DFT results

* Cs3Pm3PaS8 (space group R-3m): r²SCAN+rVV10 formation energy -2.10 eV per atom
* orthorhombic LiIr3 (space group Imm2): DFT (r2SCAN) formation energy -0.20 eV per atom